At the PET-MAD-S 1.6+D3(BJ) (machine-learned potential) level, a 2D form of ordered Hf₀.₅Zr₀.₅S₂ in P2/m (layer number N = 1) shows a cleavage energy of 0.34 J/m².